First-principles data

Hf4AlC2As (P-6m2) by MACE-MPA-0 (machine-learned potential) -> E_form -0.86 eV atom⁻¹
HfTaTeSSe2 (Pm, No. 6), +2.4% biaxial strain in (001), no Poisson relaxation by MVS -> DOS near EF (about ±0.4 eV) 0.455 states/eV per atom
LaCe2Sn3Bi6 (C2/m, No. 12), +1% [010] uniaxial strain by MACE-MPA-0 (machine-learned potential) -> E_strain 0.155 meV per atom, longitudinal stress in uniaxial tension (+) or compression (−) 0.162 GPa
RhCo6 (C2/m, No. 12) by r2SCAN -> magnetization M 1.74 μB per atom
Sr4Mg5La (P4/mmm) by r²SCAN+rVV10 -> E_form -0.06 eV atom⁻¹
ordered Zr5Mo0.5W0.5 (P-1, No. 2) by r2SCAN -> cell parameter a 5.815 Å, unit-cell edge length b 6.846 Å, c 7.716 Å, density ρ 7.546 g/cm^3, average nearest-neighbor distance ⟨dNN⟩ 2.880 Å
Sc3Ir2Zn (P4/mmm, No. 123) by r²SCAN-L -> DOS near EF (about ±0.2 eV) 0.364 states/eV per atom
TiMoCN (R3m, No. 160), using the TiZrCN cell parameters by HSE06 -> calculated band gap Eg 0.00 eV